DFT results

Crystal, Case, Functional, Remark, Result
amorphous In-Ga oxide (In:Ga = 3:1), "O atom (bonded to 3 In at 2.06 to 2.11 Å) (the higher in coupling of 2 such), defect-free, quenched sample 2", r2SCAN, such values missed their lab check; a learned potential made the glass, ¹⁷O NMR quadrupolar coupling parameter C_Q 5.56 MHz; EFG tensor asymmetry 0.44
hexagonal ZnO (P63mc) in which Sb substitutes for 1.39% of the Zn (dopant concentration 5.9×10²⁰ cm⁻³), "periodic array of neutral dopants, at the undoped r2SCAN lattice, a competing form, site symmetry 1", r2SCAN, not checked against measurements, relative energy ΔE with respect to the lowest-energy configuration of site symmetry 3m -0.03 eV; avg. NN bond length at the Sb atom 2.111 Å; shortest distance from Sb to an atom in its first coordination shell 2.044 Å; longest Sb nearest-neighbor bond length 2.148 Å; Sb off-center displacement 0.27 Å